Relaxed structures from a DFT study of interstitial Fe in MgZn7Se8 (F-43m)

They can include metastable forms and reference structures, such as a clean host or a free molecule. Learned potentials proposed many of the starting structures, and made any amorphous part.

A periodic cell (FeMg4Se32Zn28, charge +2, atomic moments summing to 3.7 μB), relaxed in r2SCAN:
65
Lattice="0 11.4043 0 -11.4043 0 0 0 0 11.4043" pbc="T T T"
Zn -5.718 0.014 0.011
Mg -0.002 0.005 0.009
Zn -0.013 5.721 0.01
Se -4.268 1.43 1.408
Se -1.423 4.274 1.408
Se -9.993 7.154 1.419
Se -7.148 10 1.419
Se -9.949 1.479 1.47
Se -7.153 4.257 1.454
Se -4.25 7.16 1.463
Se -1.48 9.944 1.456
Zn -5.728 2.723 2.843
Zn -8.682 5.691 2.837
Zn -0.027 8.559 2.845
Zn -5.699 8.68 2.846
Zn -2.871 11.401 2.837
Zn -8.558 0.022 2.854
Zn -0.008 2.873 2.85
Fe -5.713 5.708 2.929
Zn -2.723 5.721 2.85
Se -1.422 1.419 4.247
Se -7.186 1.462 4.271
Se -9.953 4.233 4.261
Se -4.266 4.271 4.279
Se -7.149 7.152 4.281
Se -1.457 7.19 4.268
Se -10.009 10.009 4.25
Se -4.231 9.958 4.258
Mg -5.702 0.008 5.702
Zn -0.018 0.012 5.723
Zn -8.582 2.842 5.736
Mg -0.001 5.709 5.702
Zn -2.849 8.576 5.735
Zn -2.719 2.711 5.833
Zn -5.712 5.709 5.84
Zn -8.728 8.72 5.844
Se -9.998 1.432 7.144
Se -7.154 4.275 7.149
Se -4.276 7.155 7.147
Se -1.432 9.997 7.143
Se -4.261 1.458 7.182
Se -1.457 4.263 7.17
Se -9.966 7.16 7.181
Se -7.162 9.97 7.171
Zn -8.576 0.013 8.568
Zn -2.848 0.009 8.579
Zn -0.019 2.848 8.572
Zn -5.704 2.872 8.565
Zn -8.557 5.724 8.574
Zn -2.871 5.7 8.556
Zn -5.729 8.562 8.565
Zn -0.018 8.574 8.569
Se -4.229 4.235 9.938
Se -7.185 7.193 9.947
Se -9.958 9.959 9.945
Se -7.119 1.434 9.972
Se -1.456 1.459 9.955
Se -9.997 4.307 9.975
Se -1.433 7.118 9.968
Se -4.308 9.997 9.975
Zn -8.662 2.766 11.288
Mg -5.703 5.713 11.3
Zn -2.786 8.64 11.29
Zn -2.845 2.847 11.385
Zn -8.579 8.579 11.396

A periodic cell (FeMg4Se32Zn28, charge +4), relaxed in r2SCAN with forces of up to 0.15 eV/Å left:
65
Lattice="0 11.4043 0 -11.4043 0 0 0 0 11.4043" pbc="T T T"
Zn -8.53 2.858 0.022
Zn -2.827 8.558 0.023
Se -9.906 1.444 1.435
Se -7.147 4.27 1.435
Se -4.243 7.184 1.438
Se -1.42 9.942 1.442
Se -4.203 1.49 1.511
Se -9.946 7.142 1.452
Se -7.12 9.963 1.455
Se -1.629 4.055 1.644
Zn -8.534 0.013 2.843
Zn -8.533 5.682 2.845
Zn -11.403 8.555 2.85
Zn -11.189 2.823 2.88
Zn -5.912 2.84 2.868
Zn -2.863 5.895 2.876
Zn -5.676 8.544 2.857
Zn -2.871 11.182 2.855
Fe -2.948 2.741 2.95
Se -1.507 1.491 4.199
Se -4.193 4.181 4.209
Se -7.123 7.134 4.25
Se -9.943 9.967 4.246
Se -7.172 1.424 4.277
Se -9.905 4.267 4.261
Se -1.418 7.177 4.257
Se -4.26 9.911 4.284
Zn -8.535 2.855 5.691
Mg -11.366 5.724 5.712
Zn -8.535 8.546 5.728
Zn -2.826 8.539 5.695
Mg -5.712 11.377 5.73
Zn -2.846 2.828 5.917
Zn -5.951 5.955 5.969
Zn -11.127 11.142 5.961
Se -9.949 1.456 7.139
Se -7.124 4.248 7.146
Se -4.231 7.134 7.141
Se -1.433 9.965 7.138
Se -4.26 1.424 7.193
Se -1.422 4.265 7.162
Se -9.924 7.169 7.173
Se -7.152 9.928 7.18
Zn 0 2.864 8.549
Zn -2.823 0.012 8.559
Zn -5.676 2.851 8.563
Zn -8.532 5.719 8.555
Zn -2.825 5.68 8.553
Zn -5.702 8.543 8.567
Zn -11.38 8.551 8.558
Zn -8.54 11.378 8.559
Se -1.414 1.446 9.924
Se -4.241 4.266 9.925
Se -7.151 7.165 9.944
Se -9.924 9.934 9.942
Se -7.125 1.452 9.97
Se -9.943 4.251 9.967
Se -1.438 7.139 9.971
Se -4.228 9.972 9.969
Zn -11.072 6.016 11.092
Zn -2.858 2.823 11.208
Zn -5.947 11.144 11.152
Mg -5.689 5.726 11.384
Zn -8.531 8.553 11.391
Mg -11.367 11.396 11.385

A periodic cell (FeMg4Se32Zn28, charge +4, atomic moments summing to 3.7 μB), relaxed in r2SCAN:
65
Lattice="0 11.4043 0 -11.4043 0 0 0 0 11.4043" pbc="T T T"
Zn -8.538 2.843 0.014
Zn -2.834 8.543 0.011
Se -9.909 1.437 1.447
Se -7.158 4.262 1.44
Se -9.948 7.13 1.444
Se -4.244 7.179 1.446
Se -1.417 9.925 1.443
Se -7.128 9.954 1.446
Se -4.24 1.448 1.456
Se -1.442 4.249 1.456
Zn -11.218 2.841 2.865
Zn -5.876 2.837 2.862
Fe -2.843 2.851 2.852
Zn -8.54 5.683 2.853
Zn -2.843 5.874 2.873
Zn -11.386 8.539 2.85
Zn -5.687 8.54 2.859
Zn -2.842 11.214 2.856
Zn -8.543 11.389 2.854
Se -7.178 1.431 4.269
Se -1.443 1.453 4.252
Se -4.24 4.248 4.256
Se -9.907 4.261 4.272
Se -7.127 7.138 4.263
Se -1.42 7.188 4.267
Se -4.249 9.917 4.275
Se -9.955 9.967 4.266
Zn -8.542 2.84 5.711
Mg -11.374 5.721 5.72
Zn -8.545 8.546 5.728
Zn -2.838 8.535 5.714
Mg -5.711 11.385 5.72
Zn -2.84 2.847 5.894
Zn -5.877 5.87 5.891
Zn -11.228 11.224 5.884
Se -9.954 1.44 7.142
Se -4.246 7.134 7.149
Se -1.43 9.962 7.147
Se -4.247 1.429 7.191
Se -7.128 4.254 7.154
Se -1.415 4.263 7.186
Se -9.922 7.171 7.178
Se -7.155 9.937 7.172
Zn -11.386 2.847 8.562
Zn -5.685 2.839 8.563
Zn -8.545 5.717 8.568
Zn -2.833 5.688 8.56
Zn -11.379 8.542 8.564
Zn -5.718 8.541 8.558
Zn -8.546 11.378 8.556
Zn -2.838 11.389 8.568
Se -1.422 1.439 9.921
Se -4.246 4.261 9.929
Se -7.155 7.167 9.943
Se -9.926 9.938 9.94
Se -7.129 1.443 9.968
Se -9.947 4.258 9.98
Se -1.425 7.133 9.978
Se -4.248 9.958 9.973
Zn -2.846 2.83 11.229
Zn -5.879 11.216 11.227
Zn -11.236 5.845 11.255
Mg -5.704 5.718 11.387
Zn -8.551 8.537 11.382
Mg -11.377 11.389 11.386

A periodic cell (FeMg4Se32Zn28, atomic moments summing to 2.1 μB), relaxed in r2SCAN:
65
Lattice="0 11.4043 0 -11.4043 0 0 0 0 11.4043" pbc="T T T"
Mg -0.013 0.012 0.003
Zn -2.875 2.87 0.013
Se -4.276 1.389 1.391
Se -9.934 1.48 1.435
Se -1.367 4.257 1.387
Se -10.017 7.173 1.409
Se -1.485 9.941 1.441
Se -7.181 10.021 1.408
Se -7.21 4.344 1.45
Se -4.361 7.23 1.464
Fe -5.152 5.239 2.743
Zn -5.646 2.824 2.824
Zn -11.376 2.853 2.841
Zn -2.875 11.384 2.838
Zn -8.582 0.029 2.855
Zn -2.772 5.609 2.854
Zn -8.642 5.744 2.851
Zn -5.78 8.642 2.868
Zn -0.031 8.577 2.85
Se -1.386 1.387 4.245
Se -7.167 1.487 4.21
Se -1.479 7.166 4.222
Se -9.964 4.255 4.254
Se -7.183 7.164 4.282
Se -9.991 9.991 4.266
Se -4.266 9.969 4.252
Se -4.24 4.158 4.568
Mg -5.719 0.043 5.693
Zn -8.537 2.876 5.693
Zn -5.733 5.736 5.698
Mg -0.022 5.721 5.695
Zn -2.882 8.548 5.688
Zn -8.596 8.59 5.729
Zn -11.393 11.384 5.723
Zn -2.684 2.698 5.823
Se -9.976 1.449 7.112
Se -7.152 4.306 7.137
Se -4.299 7.155 7.128
Se -1.447 9.973 7.119
Se -4.232 1.429 7.197
Se -1.418 4.244 7.196
Se -9.983 7.186 7.162
Se -7.181 9.986 7.153
Zn -5.702 2.877 8.525
Zn -8.581 5.729 8.538
Zn -2.879 5.7 8.523
Zn -5.731 8.579 8.533
Zn -8.577 0.027 8.552
Zn -11.377 2.844 8.588
Zn -0.032 8.569 8.563
Zn -2.852 11.374 8.589
Se -4.247 4.25 9.926
Se -7.194 7.195 9.914
Se -9.966 9.967 9.932
Se -7.11 1.44 9.957
Se -1.47 1.47 9.95
Se -9.952 4.288 9.976
Se -1.444 7.112 9.967
Se -4.29 9.956 9.977
Mg -5.716 5.731 11.338
Zn -8.534 2.842 11.371
Zn -11.383 5.709 11.378
Zn -2.856 8.531 11.384
Zn -8.579 8.572 11.387
Zn -5.715 11.384 11.381

A periodic cell (FeMg4Se32Zn28, charge +1, atomic moments summing to 2.9 μB), relaxed in r2SCAN:
65
Lattice="0 11.4043 0 -11.4043 0 0 0 0 11.4043" pbc="T T T"
Mg -11.401 0.014 0.009
Se -4.268 1.408 1.373
Se -1.412 4.271 1.38
Se -10.018 7.155 1.385
Se -7.156 10.021 1.388
Se -9.949 1.481 1.475
Se -7.134 4.283 1.476
Se -4.274 7.153 1.471
Se -1.471 9.957 1.458
Zn -2.872 0.009 2.837
Zn -5.695 2.754 2.818
Zn -0.021 2.871 2.85
Zn -8.656 5.728 2.818
Zn -2.778 5.688 2.82
Zn -0.024 8.557 2.842
Zn -5.735 8.654 2.822
Zn -8.573 0.005 2.857
Fe -5.694 5.723 3.342
Se -7.174 1.464 4.24
Se -4.144 4.133 4.229
Se -9.958 4.254 4.234
Se -1.469 7.168 4.236
Se -7.278 7.274 4.228
Se -4.251 9.96 4.232
Se -1.426 1.422 4.261
Se -10.006 9.993 4.274
Mg -5.702 0.016 5.693
Zn -0.021 0.011 5.709
Zn -8.571 2.863 5.688
Mg -0.006 5.713 5.694
Zn -2.869 8.561 5.685
Zn -2.736 2.739 5.848
Zn -5.716 5.702 5.81
Zn -8.672 8.674 5.846
Se -9.982 1.439 7.116
Se -7.153 4.28 7.139
Se -4.284 7.148 7.129
Se -1.442 9.981 7.115
Se -4.258 1.445 7.201
Se -1.433 4.263 7.195
Se -9.978 7.161 7.19
Se -7.156 9.99 7.183
Zn -8.576 0.033 8.566
Zn -11.381 2.844 8.578
Zn -5.716 2.867 8.571
Zn -8.567 5.719 8.574
Zn -2.87 5.712 8.556
Zn -5.726 8.562 8.557
Zn -0.032 8.578 8.566
Zn -2.849 11.379 8.577
Se -1.449 1.451 9.934
Se -4.235 4.241 9.935
Se -7.18 7.185 9.941
Se -9.961 9.966 9.936
Se -7.137 1.451 9.982
Se -9.971 4.291 9.989
Se -1.448 7.138 9.971
Se -4.293 9.97 9.979
Mg -5.701 5.715 11.339
Zn -5.717 0.006 11.374
Zn -8.588 2.835 11.39
Zn -2.841 2.838 11.374
Zn -0.018 5.716 11.375
Zn -8.58 8.578 11.39
Zn -2.833 8.59 11.376

A periodic cell (FeMg4Se32Zn28, charge +3, atomic moments summing to 4.4 μB), relaxed in r2SCAN:
65
Lattice="0 11.4043 0 -11.4043 0 0 0 0 11.4043" pbc="T T T"
Zn -5.716 0.014 0.016
Mg -0.002 0.006 0.012
Zn -0.015 5.721 0.013
Se -4.26 1.43 1.403
Se -1.42 4.263 1.401
Se -10.004 7.171 1.409
Se -7.164 10.01 1.411
Se -9.943 1.488 1.475
Se -7.11 4.31 1.506
Se -4.297 7.117 1.511
Se -1.483 9.948 1.47
Zn -2.875 0.003 2.846
Zn -8.563 0.023 2.86
Zn -5.698 2.682 2.865
Zn -0.01 2.872 2.855
Zn -8.743 5.727 2.854
Fe -5.704 5.71 2.892
Zn -2.685 5.678 2.872
Zn -0.029 8.562 2.854
Zn -5.734 8.736 2.861
Se -1.421 1.418 4.248
Se -7.191 1.465 4.268
Se -9.956 4.231 4.261
Se -4.307 4.305 4.277
Se -7.11 7.112 4.265
Se -1.466 7.19 4.262
Se -10.002 10.002 4.254
Se -4.23 9.958 4.258
Mg -5.704 0.012 5.692
Zn -0.016 0.007 5.727
Zn -8.586 2.84 5.736
Mg -0.005 5.713 5.69
Zn -2.847 8.579 5.732
Zn -2.668 2.664 5.891
Zn -5.716 5.709 5.909
Zn -8.747 8.744 5.882
Se -9.997 1.432 7.139
Se -1.433 9.993 7.135
Se -4.261 1.442 7.183
Se -7.167 4.265 7.157
Se -1.442 4.267 7.172
Se -9.979 7.161 7.174
Se -4.267 7.165 7.154
Se -7.158 9.982 7.167
Zn -2.861 5.7 8.548
Zn -8.583 0.016 8.566
Zn -0.01 2.84 8.574
Zn -5.699 2.864 8.552
Zn -8.574 5.728 8.558
Zn -5.728 8.577 8.553
Zn -0.023 8.581 8.567
Zn -2.842 11.398 8.58
Se -1.451 1.449 9.947
Se -4.212 4.219 9.921
Se -7.202 7.209 9.92
Se -9.962 9.963 9.942
Se -7.109 1.434 9.97
Se -9.995 4.314 9.978
Se -1.433 7.113 9.97
Se -4.31 9.991 9.984
Zn -8.696 2.726 11.246
Mg -5.705 5.715 11.203
Zn -2.734 8.681 11.261
Zn -2.831 2.83 11.374
Zn -8.585 8.585 11.386

A periodic cell (FeMg4Se32Zn28, charge +3, atomic moments summing to 4.5 μB), relaxed in r2SCAN:
65
Lattice="0 11.4043 0 -11.4043 0 0 0 0 11.4043" pbc="T T T"
Zn -2.879 2.869 0.006
Mg -5.701 5.739 0.015
Zn -2.876 8.566 0.028
Mg -0.036 11.398 0.022
Zn -8.579 2.873 0.185
Zn -0.193 5.883 0.175
Zn -5.546 11.231 0.192
Se -4.287 1.46 1.44
Se -1.46 4.277 1.439
Se -9.982 7.152 1.434
Se -7.176 9.981 1.44
Se -9.994 1.458 1.481
Se -7.158 4.286 1.478
Se -4.263 7.188 1.473
Se -1.486 9.953 1.47
Zn -8.58 0.022 2.851
Zn -5.725 2.874 2.856
Zn -0.033 2.869 2.857
Zn -8.58 5.715 2.857
Zn -2.88 5.735 2.856
Zn -5.718 8.571 2.864
Zn -0.035 8.568 2.854
Zn -2.878 11.396 2.858
Se -7.157 1.454 4.223
Se -9.986 4.275 4.227
Se -1.484 7.184 4.235
Se -4.259 9.952 4.24
Se -1.458 1.455 4.27
Se -4.284 4.275 4.274
Se -7.173 7.155 4.269
Se -9.978 9.986 4.264
Zn -8.58 2.853 5.528
Zn -5.561 5.887 5.535
Zn -0.2 11.232 5.524
Mg -5.698 0.003 5.685
Zn -2.87 2.868 5.716
Mg -0.034 5.737 5.683
Zn -8.579 8.572 5.708
Zn -2.877 8.563 5.686
Se -4.247 1.461 7.147
Se -1.491 4.285 7.145
Se -9.99 7.201 7.143
Se -4.29 7.154 7.145
Se -7.158 9.949 7.136
Se -1.463 9.986 7.145
Se -9.976 1.476 7.159
Se -7.177 4.263 7.157
Fe -8.569 2.866 8.549
Zn -8.584 11.237 8.546
Zn -2.875 0.021 8.557
Zn -5.561 2.853 8.576
Zn -0.2 2.875 8.575
Zn -2.878 5.718 8.555
Zn -8.578 5.899 8.557
Zn -5.725 8.575 8.553
Zn -0.035 8.568 8.557
Se -9.964 4.267 9.947
Se -7.185 1.463 9.958
Se -1.5 1.451 9.978
Se -4.246 4.279 9.965
Se -7.156 7.201 9.966
Se -1.458 7.152 9.967
Se -9.992 9.94 9.963
Se -4.283 9.985 9.963
Zn -8.582 8.568 11.402

A periodic cell (FeMg4Se32Zn28, charge +2, atomic moments summing to 3.7 μB), relaxed in r2SCAN:
65
Lattice="0 11.4043 0 -11.4043 0 0 0 0 11.4043" pbc="T T T"
Zn -8.527 2.843 0.014
Zn -11.369 5.72 0.01
Zn -8.528 8.54 0.009
Zn -2.823 8.548 0.002
Zn -5.701 11.371 0.017
Mg -5.746 5.758 0.062
Mg -11.308 11.332 0.076
Zn -2.826 2.838 0.19
Se -4.276 1.391 1.445
Se -1.381 4.302 1.442
Se -9.951 7.128 1.427
Se -4.208 7.162 1.447
Se -7.107 9.961 1.432
Se -9.915 1.467 1.469
Se -7.143 4.231 1.461
Se -1.442 9.931 1.459
Zn -5.696 2.843 2.843
Zn -8.527 5.704 2.848
Zn -2.828 5.725 2.845
Zn -5.677 8.536 2.846
Zn -8.528 11.386 2.85
Zn -2.826 11.373 2.848
Zn -11.37 2.852 2.854
Zn -11.372 8.546 2.851
Se -1.382 1.4 4.245
Se -7.147 1.467 4.229
Se -9.919 4.238 4.233
Se -4.276 4.303 4.24
Se -1.441 7.164 4.235
Se -4.213 9.933 4.233
Se -7.108 7.132 4.263
Se -9.95 9.971 4.269
Zn -2.828 2.852 5.506
Mg -11.316 5.766 5.636
Mg -5.759 11.327 5.618
Zn -8.528 2.854 5.68
Zn -5.692 5.725 5.679
Zn -8.528 8.547 5.692
Zn -2.825 8.548 5.683
Zn -11.371 11.382 5.684
Se -9.932 1.405 7.099
Se -4.237 1.452 7.113
Se -1.424 4.24 7.136
Se -7.118 4.301 7.103
Se -4.261 7.143 7.104
Se -1.388 9.964 7.106
Se -9.924 7.173 7.169
Se -7.138 9.933 7.167
Zn -5.839 2.845 8.546
Fe -2.832 2.818 8.547
Zn -8.529 5.721 8.549
Zn -2.825 5.842 8.546
Zn -5.681 8.546 8.549
Zn -2.832 11.256 8.544
Zn -8.527 11.384 8.546
Zn -11.213 2.842 8.553
Zn -11.375 8.56 8.559
Se -7.135 7.165 9.932
Se -9.914 9.939 9.937
Se -7.119 1.401 9.992
Se -1.415 1.451 9.967
Se -4.225 4.241 9.96
Se -9.931 4.297 9.993
Se -1.387 7.142 9.985
Se -4.268 9.963 9.991

A periodic cell (FeMg4Se32Zn28, charge +1, atomic moments summing to 2.9 μB), relaxed in r2SCAN:
65
Lattice="0 11.4043 0 -11.4043 0 0 0 0 11.4043" pbc="T T T"
Mg -11.394 0.009 0.027
Zn -5.743 0.004 0.048
Zn -8.537 2.826 0.035
Zn -2.859 2.83 0.032
Mg -5.704 5.709 0.016
Zn -8.562 8.542 0.034
Zn -11.3 5.547 0.124
Zn -2.838 8.587 0.115
Se -4.285 1.409 1.433
Se -9.937 1.455 1.486
Se -7.163 4.246 1.47
Se -1.446 4.25 1.475
Se -9.979 7.117 1.457
Se -4.248 7.162 1.482
Se -7.132 9.961 1.451
Se -1.443 9.985 1.513
Zn -5.73 2.823 2.844
Zn -2.855 0.025 2.878
Zn -11.401 2.822 2.886
Zn -8.564 5.678 2.875
Zn -2.864 5.712 2.881
Zn -5.712 8.536 2.878
Zn -0.012 8.54 2.876
Zn -8.564 11.39 2.878
Se -4.264 9.974 4.229
Se -1.425 1.415 4.312
Se -7.178 1.457 4.252
Se -9.956 4.234 4.264
Se -4.27 4.234 4.263
Se -7.148 7.118 4.288
Se -1.467 7.161 4.266
Se -9.978 9.951 4.293
Zn -5.826 5.536 5.599
Zn -2.876 8.581 5.64
Zn -11.368 -0.001 5.69
Mg -5.718 0.006 5.706
Zn -8.584 2.823 5.711
Zn -2.863 2.822 5.72
Mg -0.002 5.704 5.718
Zn -8.563 8.541 5.732
Se -4.437 7.168 7.001
Se -9.996 1.413 7.149
Se -4.268 1.464 7.173
Se -7.167 4.247 7.158
Se -1.446 4.211 7.155
Se -9.953 7.159 7.184
Se -7.2 9.982 7.164
Se -1.46 9.979 7.175
Zn -2.883 5.547 8.539
Fe -2.825 7.996 8.537
Zn -8.567 0.017 8.581
Zn -2.875 0.071 8.583
Zn -5.726 2.831 8.577
Zn -0.008 2.827 8.577
Zn -8.57 5.707 8.58
Zn -11.332 8.576 8.594
Zn -5.807 8.582 8.566
Se -7.125 1.411 9.999
Se -1.459 1.463 9.977
Se -9.957 4.238 9.984
Se -4.266 4.211 9.978
Se -7.176 7.159 9.968
Se -9.92 9.968 9.984
Se -4.26 9.959 9.975
Se -1.294 7.175 10.149

A periodic cell (FeMg4Se32Zn28, charge +1, atomic moments summing to 2.9 μB), relaxed in r2SCAN with forces of up to 0.12 eV/Å left:
65
Lattice="0 11.4043 0 -11.4043 0 0 0 0 11.4043" pbc="T T T"
Zn -5.73 0.065 0.006
Zn -8.57 2.828 0.025
Zn -2.845 2.828 0.022
Mg -5.73 5.593 0.01
Zn -11.375 5.677 0.011
Zn -8.627 8.54 0.033
Mg -0.005 11.388 0.012
Zn -2.726 8.467 0.067
Se -4.269 1.411 1.438
Se -1.391 4.248 1.425
Se -7.124 9.951 1.437
Se -9.952 1.437 1.47
Se -7.185 4.2 1.492
Se -9.981 7.1 1.458
Se -1.448 9.929 1.491
Se -4.314 7.044 1.584
Zn -8.573 0.043 2.905
Zn -11.392 2.822 2.883
Zn -5.686 2.838 2.869
Zn -2.731 5.614 2.93
Zn -8.557 5.669 2.883
Zn -11.381 8.544 2.878
Zn -2.865 11.38 2.872
Zn -5.742 8.531 2.979
Se -1.428 1.408 4.278
Se -7.141 1.465 4.263
Se -9.943 4.221 4.268
Se -4.268 4.272 4.283
Se -7.162 7.099 4.332
Se -1.437 7.165 4.268
Se -4.24 9.928 4.273
Se -9.961 9.975 4.277
Zn -11.375 0.01 5.691
Mg -5.689 0.005 5.719
Zn -8.539 2.846 5.729
Zn -2.824 2.868 5.691
Mg -11.375 5.702 5.726
Zn -5.685 5.685 5.72
Zn -8.586 8.544 5.728
Zn -2.853 8.534 5.73
Se -9.969 1.429 7.136
Se -4.221 1.484 7.143
Se -7.095 4.266 7.147
Se -4.262 7.106 7.143
Se -7.2 9.967 7.135
Se -1.381 9.964 7.111
Se -1.442 4.248 7.164
Se -9.929 7.151 7.209
Zn -2.689 0.12 8.438
Zn -5.729 8.565 8.445
Zn -8.561 0.006 8.569
Zn -5.681 2.832 8.573
Zn -11.371 2.879 8.55
Zn -8.533 5.667 8.553
Zn -2.841 5.671 8.57
Zn -11.391 8.548 8.582
Se -4.315 10.139 9.79
Se -7.147 1.445 9.981
Se -1.412 1.489 9.959
Se -4.223 4.219 9.961
Se -9.944 4.279 9.993
Se -1.402 7.095 9.986
Se -7.123 7.204 9.991
Se -9.944 9.947 9.958
Fe -5.173 8.652 11.357

A periodic cell (FeMg4Se32Zn28, atomic moments summing to 2.1 μB), relaxed in r2SCAN:
65
Lattice="0 11.4043 0 -11.4043 0 0 0 0 11.4043" pbc="T T T"
Zn -5.811 0.073 0.042
Zn -8.584 2.845 0.003
Zn -2.871 2.822 0
Zn -11.401 5.666 0.028
Zn -2.833 8.513 0.054
Se -4.304 1.428 1.424
Se -7.173 4.239 1.441
Se -1.443 4.25 1.426
Se -9.98 7.121 1.418
Se -7.165 9.975 1.422
Se -9.961 1.445 1.455
Se -4.251 7.124 1.473
Se -1.448 9.939 1.465
Zn -5.736 2.837 2.849
Zn -0.023 2.825 2.845
Zn -8.579 5.676 2.836
Zn -5.723 8.541 2.814
Zn -0.025 8.524 2.85
Zn -2.878 11.389 2.817
Zn -2.862 5.675 2.865
Zn -8.582 11.389 2.866
Se -7.167 1.433 4.243
Se -9.965 4.222 4.229
Se -7.158 7.133 4.245
Se -1.492 7.161 4.245
Se -4.278 9.945 4.186
Se -1.476 1.426 4.259
Se -4.31 4.271 4.257
Se -10.017 9.967 4.257
Zn -0.007 0.044 5.638
Zn -5.789 5.662 5.639
Zn -8.57 2.824 5.683
Zn -2.875 2.883 5.686
Mg -0.014 5.701 5.684
Zn -8.608 8.535 5.671
Zn -2.916 8.584 5.669
Mg -5.681 11.374 5.721
Se -10.006 1.425 7.11
Se -4.292 1.535 7.129
Se -1.446 4.222 7.146
Se -7.165 4.269 7.112
Se -4.265 6.991 7.114
Se -1.316 9.94 7.121
Se -7.251 9.965 7.101
Se -9.94 7.124 7.153
Fe -3.344 9.057 8.168
Zn -2.949 0.07 8.51
Zn -5.768 8.625 8.463
Zn -8.601 11.396 8.53
Zn -0.025 2.826 8.55
Zn -5.735 2.883 8.551
Zn -2.829 5.629 8.576
Zn -8.564 5.684 8.565
Zn -11.36 8.501 8.579
Se -7.169 1.436 9.945
Se -1.495 1.441 9.925
Se -7.154 7.175 9.899
Se -4.257 4.224 9.961
Se -9.999 4.258 9.973
Se -1.419 7.095 9.996
Se -9.946 9.937 9.954
Se -4.304 9.975 10.154
Mg -5.719 5.715 11.383
Zn -8.55 8.528 11.383
Mg -0.021 11.4 11.387

A periodic cell (FeMg4Se32Zn28, atomic moments summing to 2.1 μB), relaxed in r2SCAN:
65
Lattice="0 11.4043 0 -11.4043 0 0 0 0 11.4043" pbc="T T T"
Zn -2.863 2.822 0.012
Zn -11.388 5.678 0.025
Mg -5.643 5.749 0
Zn -2.821 8.54 0.018
Mg -11.401 11.4 0.002
Zn -5.679 11.396 0.024
Se -7.116 4.19 1.316
Se -4.278 1.425 1.45
Se -1.435 4.259 1.414
Se -9.958 7.112 1.444
Se -7.103 9.932 1.403
Se -9.922 1.453 1.464
Se -4.21 7.166 1.496
Se -1.438 9.939 1.47
Zn -0.063 2.814 2.842
Zn -8.557 11.296 2.821
Zn -2.867 11.377 2.845
Zn -5.705 2.884 2.893
Zn -2.831 5.675 2.874
Zn -8.509 5.789 2.927
Zn -0.002 8.522 2.86
Zn -5.675 8.566 2.878
Fe -8.331 3.402 3.284
Se -7.146 1.337 4.209
Se -1.441 1.377 4.281
Se -4.251 4.268 4.3
Se -7.078 7.181 4.33
Se -1.484 7.18 4.258
Se -9.988 9.953 4.284
Se -4.232 9.951 4.268
Se -10.203 4.242 4.357
Zn -11.381 0.002 5.723
Mg -5.653 0.009 5.747
Zn -2.818 2.843 5.711
Zn -8.502 2.894 5.732
Zn -5.689 5.685 5.726
Zn -8.53 8.581 5.724
Zn -2.859 8.567 5.737
Mg -0.062 5.824 5.818
Se -9.933 1.421 7.125
Se -1.4 9.976 7.148
Se -4.206 1.471 7.189
Se -1.461 4.244 7.188
Se -7.087 4.276 7.177
Se -4.256 7.121 7.154
Se -9.893 7.188 7.205
Se -7.121 9.943 7.175
Zn -11.389 2.829 8.53
Zn -8.541 11.373 8.545
Zn -5.674 2.846 8.589
Zn -8.529 5.68 8.582
Zn -2.846 5.686 8.587
Zn -5.673 8.548 8.575
Zn -11.387 8.557 8.588
Zn -2.829 11.388 8.577
Se -1.442 1.461 9.949
Se -7.14 7.155 9.949
Se -7.099 1.378 9.956
Se -4.227 4.239 9.971
Se -9.987 4.265 9.965
Se -1.401 7.117 9.997
Se -9.927 9.946 9.965
Se -4.247 9.97 10.002
Zn -8.55 2.808 11.31
Zn -8.548 8.521 11.4

A periodic cell (FeMg4Se32Zn28, charge +2, atomic moments summing to 3.7 μB), relaxed in r2SCAN:
65
Lattice="0 11.4043 0 -11.4043 0 0 0 0 11.4043" pbc="T T T"
Zn -8.585 2.861 0.003
Zn -5.883 0.145 0.136
Zn -11.327 5.585 0.109
Zn -2.862 8.534 0.129
Se -4.288 1.437 1.417
Se -1.472 4.263 1.419
Se -9.995 7.14 1.416
Se -7.171 9.965 1.424
Se -9.964 1.468 1.451
Se -7.187 4.24 1.451
Se -4.286 7.143 1.464
Se -1.465 9.966 1.457
Zn -8.586 0.016 2.847
Zn -2.88 -0.001 2.835
Zn -0.025 2.845 2.835
Zn -5.735 2.851 2.835
Zn -8.587 5.684 2.832
Zn -2.882 5.696 2.839
Zn -5.736 8.55 2.836
Zn -0.025 8.553 2.835
Se -7.186 1.468 4.222
Se -9.97 4.235 4.219
Se -7.169 7.14 4.249
Se -1.47 7.148 4.212
Se -4.284 9.959 4.208
Se -1.465 1.431 4.255
Se -4.291 4.266 4.257
Se -10 9.971 4.256
Zn -5.884 5.554 5.547
Zn -11.334 0.1 5.59
Zn -2.869 8.567 5.56
Mg -5.734 0.016 5.671
Zn -8.588 2.844 5.672
Zn -2.881 2.843 5.693
Mg -0.008 5.694 5.675
Zn -8.584 8.555 5.686
Se -9.996 1.431 7.121
Se -4.281 1.467 7.136
Se -1.469 4.231 7.128
Se -7.168 4.259 7.128
Se -9.945 7.143 7.129
Se -4.298 7.113 7.088
Se -7.196 9.963 7.125
Se -1.437 9.975 7.115
Zn -2.87 0.11 8.53
Zn -5.732 2.841 8.536
Zn -0.027 2.848 8.533
Zn -8.585 5.695 8.541
Zn -11.297 8.548 8.537
Fe -2.966 8.549 8.549
Zn -5.857 8.55 8.53
Zn -8.581 11.403 8.533
Zn -2.86 5.575 8.558
Se -1.469 1.473 9.941
Se -4.289 4.228 9.939
Se -7.197 7.142 9.942
Se -9.949 9.964 9.943
Se -7.169 1.439 9.952
Se -10.003 4.271 9.955
Se -1.432 7.134 9.966
Se -4.308 9.986 9.989
Mg -0.006 0.017 11.397
Zn -2.883 2.849 11.38
Mg -5.738 5.688 11.403
Zn -8.583 8.549 11.384
